Calculated properties

## the aqueous cleavage of the Si-Si bond of SiH(SiH3)(OH)-SiH3 (a cluster model of silicon) by HF with H3O⁺, 3 further explicit waters, etchant at 1 mol/L, its parts already together, associative path
r²SCAN-D4/SMD//B3LYP-D4 results
remark: this method missed its lab check
Gibbs free energy of the reactant complex relative to the separated reactants at 25 °C: 22.9 kJ mol⁻¹
relative Gibbs energy of TS1 (Si-F bond forming and H transfer, 25 °C, separated reactants taken as zero): 79.1 kJ mol⁻¹
relative Gibbs energy of intermediate 1 (adduct, 25 °C, separated reactants = 0): 64.9 kJ mol⁻¹
ΔG(IM2) relative to isolated reactants (adduct, T = 25 °C): 30.7 kJ mol⁻¹
Gibbs energy of the third transition state relative to the separated reactants (Si-Si breaks and 2 H transfers, 25 °C): 110.8 kJ/mol
ΔG of the product complex vs. separated reactants (25 °C): -83.6 kJ mol⁻¹

## Si(OH)3-Si(SiH3)2GeH3/H2O etch reaction (SiGe cluster model, Si-Si bond breaking, aqueous), 3 further explicit waters, in pure water, associative path
LC-ωPBE-D3(BJ)/SMD//B3LYP-D4 results
remark: this method missed its lab check
Gibbs free energy of the reactant complex relative to the separated reactants at 25 °C: 7.0 kJ mol⁻¹
Gibbs free energy of the first transition state (Si-O bond formation) relative to the separated reactants at 25 °C: 60.6 kJ mol⁻¹
relative Gibbs energy of intermediate 1 (adduct, 25 °C, separated reactants = 0): 49.9 kJ mol⁻¹
Gibbs energy change from the separated reactants to transition state 2 (Si–Si bond scission) at 25 °C: 86.9 kJ mol⁻¹
Gibbs free energy of the second intermediate (bond cleaved, new group on the central atom) relative to the separated reactants at 25 °C: 69.7 kJ mol⁻¹
free energy of the third activated complex (H transfer) relative to the sum of the individual reactant free energies at 25 °C: 80.7 kJ mol⁻¹

## the aqueous cleavage of the Ti-O bond of TiF3-OSi(OH)3 (a cluster model of a silicate of Ti) by OH⁻, 3 further explicit waters, etchant at 1 mol/L, hydrolysis
ωB97M-V/SMD//B3LYP-D4 results
remark: this method missed its lab check; includes the metal's uptake of water; the metal may hold too few waters; forms with a further bridge, which can be much lower, were left out
Gibbs free energy of the reactant complex relative to the separated reactants at 25 °C: -108.6 kJ mol⁻¹
Gibbs free energy of activation for Ti–O bond cleavage at 25 °C relative to the separated reactants: -83.9 kJ mol⁻¹
ΔG of the product complex vs. separated reactants (25 °C): -93.1 kJ mol⁻¹

## the aqueous oxidation of the Ge-Ge bond of Ge(OH)F2-GeH3 (a cluster model of germanium) by H2O2, 3 further explicit waters, etchant at 1 mol/L, multistep oxidation
PBE0-D3(BJ)/SMD//B3LYP-D4 results
remark: this method missed its lab check
Gibbs free energy of the reactant complex relative to the separated reactants at 25 °C: 23.6 kJ mol⁻¹
Gibbs energy of TS1 with respect to the separated reactants at 25 °C, step with Ge-O bond formation, Ge-Ge bond scission and 2 H transfers: 68.0 kJ mol⁻¹
Gibbs energy of the first intermediate relative to the separated reactants (with the bond broken and nothing in its place, 25 °C): 42.6 kJ/mol
Gibbs energy of the second reaction intermediate referenced to the infinitely separated reactants (after bond scission, with no group in its place, 25 °C): 37.9 kJ mol⁻¹
Gibbs energy of the third transition state relative to the separated reactants (Ge-O forms, O-O breaks and 3 H transfers, 25 °C): 107.1 kJ/mol
ΔG of the product complex vs. separated reactants (25 °C): -332.0 kJ mol⁻¹

## aqueous cleavage of the Si-O bond of Si(OH)2-O in the ring Si(OH)2O(SiH2O)3 (a cluster model of SiO2) by H3PO4 with H3O⁺, 3 further explicit waters, etchant at 1 mol/L, its parts already together, associative path
ωB97M-V/C-PCM//B3LYP-D4 results
remark: this method missed its lab check
Gibbs free energy of the reactant complex relative to the separated reactants at 25 °C: 41.2 kJ mol⁻¹
relative Gibbs energy of TS1 (Si-O bond forming and H transfer, 25 °C, separated reactants taken as zero): 72.7 kJ mol⁻¹
relative Gibbs energy of intermediate 1 (adduct, 25 °C, separated reactants = 0): 57.3 kJ mol⁻¹
ΔG(IM2) relative to isolated reactants (adduct, T = 25 °C): 66.4 kJ mol⁻¹
free-energy change from the separated reactants to the third transition state at 25 °C (breaking of the Si-O bond and transfer of 2 H): 74.8 kJ mol⁻¹
ΔG of the product complex vs. separated reactants (25 °C): 46.2 kJ mol⁻¹

## aqueous oxidation of the Si-H bond of Si(OSiH3)3-H (a cluster model of silicon's native oxide) by Br2, 3 further explicit waters, etchant at 1 mol/L, one-step oxidation
LC-ωPBE-D3(BJ)/SMD//B3LYP-D4 results
remark: this method missed its lab check
Gibbs free energy of the reactant complex relative to the separated reactants at 25 °C: 31.4 kJ mol⁻¹
Gibbs energy of the transition state relative to the separated reactants (Si-O forms, H-Br forms, Si-H breaks and Br-Br breaks, 25 °C): 65.1 kJ/mol
ΔG of the product complex vs. separated reactants (25 °C): -233.4 kJ mol⁻¹

## Si–N bond scission by N(CH3)4⁺/OH⁻ in water for the SiH(OH)2-NHSiH3 cluster model of silicon nitride, 3 further explicit waters, etchant at 1 mol/L, its parts already together, associative path
PBE0-D3(BJ)/SMD//B3LYP-D4 results
remark: this method missed its lab check
Gibbs free energy of the reactant complex relative to the separated reactants at 25 °C: -22.2 kJ mol⁻¹
Gibbs free energy of the first transition state (Si-O bond formation) relative to the separated reactants at 25 °C: 34.7 kJ mol⁻¹
ΔG(separated reactants → intermediate adduct) at 25 °C: 4.1 kJ mol⁻¹
free energy at 25 °C of the transition state TS2 for Si–N cleavage with 2-fold H transfer relative to the reactants at infinite separation: 36.7 kJ mol⁻¹
ΔG of the product complex vs. separated reactants (25 °C): -42.8 kJ mol⁻¹

## H3PO4 attack on an AlCl2(H2O)-PH2 cluster representing AlP with Al–P bond rupture in aqueous medium, 3 further explicit waters, etchant at 1 mol/L, a path on which the metal first binds the new group
ωB97M-V/SMD//B3LYP-D4 results
remark: this method missed its lab check; includes the metal's uptake of water; the metal may hold too few waters
Gibbs free energy of the reactant complex relative to the separated reactants at 25 °C: 1.4 kJ mol⁻¹
free energy of activation for step 1 (hydrogen transfer) relative to the separate reactants at 25 °C: 6.4 kJ mol⁻¹
first-intermediate Gibbs energy relative to separated reactants, bond unbroken and no new group apart from water on the metal at 25 °C: -76.9 kJ mol⁻¹
G(INT2) − G(separated reactants) at 25 °C (bond intact, new non-aqua ligand on the metal): -52.3 kJ mol⁻¹
free energy of the third activated complex (H transfer) relative to the sum of the individual reactant free energies at 25 °C: -47.7 kJ mol⁻¹
Gibbs free energy of the third intermediate (bond intact, new non-water ligand on the metal) relative to the separated reactants at 25 °C: -99.7 kJ mol⁻¹